Simulation summary

| crystal | system | method | remark | N 1s binding energy shift with respect to the same atom without the defect [eV] |
|---|---|---|---|---|
| Al₂O₃/GaN(0001) interface | N atom (bonded to 4 Ga at 1.94 to 2.06 Å; 2.3 Å from the defect's centre; 1.4 Å into the GaN from the interface at the Ga face (0001) of GaN) at interstitial H (charge -1; 2.7 Å into the GaN from the interface at the Ga face (0001) of GaN) in a stack | HSE06 ΔSCF | atoms' shifts narrowly missed their lab check; one small model of the interface; the glass has partly ordered | -0.70 |